First-principles data

| crystal | space group | system | functional | remark | result | experiment |
|---|---|---|---|---|---|---|
| Co2Pt | P-3m1 | -1% biaxial strain in the (0001) plane | MACE-MPA-0 (machine-learned potential) | - | energy relative to the unstrained cell 4.096 meV/atom; mean in-plane stress, positive in tension -5.194 GPa | - |
| cristobalite SiO2 | P41212 | - | SevenNet-0 (machine-learned potential) | - | energy relative to the Fd-3m structure -11.16 meV/atom | - |
| CoTi2Si2 | C2/m | - | r2SCAN | - | density of states within about 0.2 eV of the Fermi level 0.723 states/eV per atom | - |
| GeClI | Pnma | on the lattice of SnClI | GLLB-SC | - | calculated band gap 3.61 eV | - |
| Rb4KNaSb2 | P-6m2 | - | HLE17 | - | calculated smallest direct gap 0.894 eV | - |
| Nb2MoReSe8 | P3m1 | using the Nb2MoReS8 cell parameters | HSE06 | - | calculated band gap 0.00 eV | - |
| Sc6YInAl4N12 | Cm | - | r2SCAN | - | hole mass (harmonic mean over directions) 1.876 m_e | - |
| Re5S2Se4Te4 | P3m1 | - | rev-vdW-DF2 | - | density of states within about 0.4 eV of the Fermi level 0.719 states/eV per atom | - |
| Si2H6Cl5SeTa | Cmc21 | - | LDA | doubtful: it includes the strain energy of another functional's geometry | formation energy -0.67 eV per atom | - |
| B1 AlN | - | - | WC | - | mean electron effective mass 0.40 electron masses | - |
| Rb2CdGeSe4 | C2 | - | HSE06 | - | density 4.166 g/cm³; mean distance to the nearest neighbour 2.660 Å; lattice constant a 10.78 Å; lattice constant b 27.58 Å; lattice constant c 7.509 Å; β of the conventional cell 134.0 ° | - |
| Ba2HfOS3 | Immm | ε_biax = -1% in the (001) plane | vdW-DF-cx | - | energy relative to the unstrained cell 3.233 meV/atom; mean in-plane stress, positive in tension -2.234 GPa | - |
| CrRh | R-3m | - | r2SCAN+SOC | not the ground state; doubtful | density of states within about 0.2 eV of the Fermi level 1.127 states/eV per atom; energy relative to the Pmma structure 138.4 meV/atom | - |
| AgCuFe2O4 | P-6m2 | - | r2SCAN | - | formation energy -1.18 eV per atom | - |
| La4Ni6Au2SiGe7 | I-42m | - | AM05 | doubtful: it includes the strain energy of another functional's geometry | formation energy -0.74 eV per atom | - |
| LaCoGe3 | I4mm | ε_biax = -2% in the (001) plane | PBEsol | - | density of states within about 0.2 eV of the Fermi level 0.346 states/eV per atom; energy relative to the unstrained cell 10.26 meV/atom; mean in-plane stress, positive in tension -4.606 GPa | - |
| Ta2Si | I4/mcm | +2.4% uniaxial strain along [110], other dimensions held | PBEsol | - | calculated band gap 0.00 eV | unstrained Ta2Si (I4/mcm): band gap 0 eV (metallic, no gap) |
| Ti2TaMoC3 | P-1 | P-1 order with 60% unlike pairs | PBEsol | - | formation energy -0.70 eV per atom | - |
| MgLaScO4 | Aem2 | on the lattice of MgLaLuO4 | r2SCAN | doubtful | hole mass (harmonic mean over directions) 2.427 m_e | - |
| Ba2PbS3 | P-3m1 | ordered P3m1 structure with 33% unlike-atom pairs | PET-OMat-S (machine-learned potential) | - | energy relative to the P-3m1 order with 33% unlike pairs 0.000 meV/atom | - |
| Hf3Fe | P4/mmm | - | LAK | - | density of states within about 0.2 eV of the Fermi level 0.932 states/eV per atom; mean Fermi velocity 3.168 10⁵ m/s; spin polarisation near the Fermi level -2.77 %; largest spin moment on one atom 1.578 μB | - |
| La3Ta2N5O2 | I4/mmm | - | EV93 | doubtful | hole mass (harmonic mean over directions) 0.291 m_e | - |
| Ti2V2C3 | C2/m | ε_biax = -0.75% in the (001) plane | GFN1-xTB (tight binding) | - | energy relative to the unstrained cell 1.206 meV/atom; mean in-plane stress, positive in tension -3.009 GPa | - |
| Cs2Zn3Cd5P2As4 | Fmm2 | - | r2SCAN | - | formation energy -0.33 eV per atom | - |